First-principles data

| crystal | system | theory | remark | O 1s binding energy (referenced to the vacuum level of the adsorbate-free surface, calibrated to one measured line) [eV] | EB(O 1s) − EB(substrate O 1s) [eV] |
|---|---|---|---|---|---|
| hydroxylated m-HfO₂(1̄11) with terminal and bridging OH coverages of 2.3 and 2.3 nm⁻² | surface O atom (bonded to 3 Hf, and to Ni of the adsorbate; 1.2 Å below the adsorbate-free surface's top heavy atom) beside the adsorbed product of the step Ni(CO)4 → Ni(CO)3* + CO, 0.76 nm⁻² coverage | HSE06 ΔSCF on r2SCAN+rVV10 geometries | its lab check passed, but had no case like this; the product may have lower forms | 535.52 | 0.32 |